Computed values

Task: estimate the rev-vdW-DF2 result for monoclinic Sb4Se2S3 (space group C2/c, No. 15).
Answer: volume 29.6 Å³/atom